Calculated properties

Crystal & Space group & System & Method & Remark & Result & experiment \\
\hline
lutetium tantalate (LuTaO4) & P2/c, #13 & scandium replacing lutetium, 1 in every 4 substituted & PBE & doubtful: this method may have relaxed the cell to another structure than the given one & length of lattice vector a 4.959 angstrom; b-axis length 5.772 angstrom; length of lattice vector c 5.227 angstrom; average distance from the dopant site to its 6 nearest neighbors 2.160 angstrom; relative change in mean atomic volume -0.974 % & - \\
Mg3Cd3Zn6Se4S8 & Cm, #8 & - & PBEsol & - & electron effective mass 0.15 m₀ & - \\
MnCuCdAl(110) slab & P4mm, #99 & slab thickness = 4.0 Å & PBEsol & - & avg. NN distance rNN 2.586 angstrom; vertical distance between the film's topmost and bottommost nuclei 2.278 angstrom; minimum interatomic distance 2.486 angstrom & - \\
ordered W0.5Mo0.5GeSi & P4mm, #99 & niobium replacing tungsten, 1 in every 4 substituted & PBEsol & - & average DOS within approximately ±0.4 eV of the Fermi level 0.239 states/eV per atom & - \\
WIrO4(010) slab & Cmmm, #65 & slab thickness = 13.4 Å & PBEsol & - & workfunction 4.91 eV & - \\
Hf3Ru3BiP2 & P-6, #174 & - & LDA & - & average DOS within approximately ±0.4 eV of the Fermi level 0.475 states/eV per atom & - \\
rocksalt yttrium bismuthide & - & - & WC & - & average DOS within approximately ±0.2 eV of the Fermi level 0.152 states/eV per atom; Fermi velocity averaged over the Fermi surface 7.364 10⁵ m/s & - \\
TaWGeSi3 & Amm2, #38 & antimony replacing silicon (next to 5 Si, 2 Ta and 3 W), 1 in every 18 substituted & SCAN & - & average DOS within approximately ±0.4 eV of the Fermi level 0.250 states/eV per atom & - \\
silica (SiO2) & Ima2, #46 & neutral oxygen-site vacancy (site 3 of 3), supercell size: 36 atoms, chemical potential limit: O-rich & PBE & doubtful: it includes the strain energy of another functional's geometry & E_f 4.95 eV & - \\
SnGeSi4O12 & C2, #5 & - & HSE06@PBE & - & theoretical band gap Eg 5.52 eV & - \\
ω-zirconium(0001) slab & P6/mmm, #191 & slab thickness = 11.4 Å & ADP (force field) & - & surface energy per unit area 1.28 J/m² & Zr (α (hcp), P63/mmc): mean surface energy = 1.9 J/m² \\
aluminum antimonide (AlSb) & Cmcm, #63 & (100) slab, slab thickness = 10.9 Å & PBEsol & - & avg. NN distance rNN 2.738 angstrom; vertical distance between the film's topmost and bottommost nuclei 8.775 angstrom; minimum interatomic distance 2.709 angstrom & - \\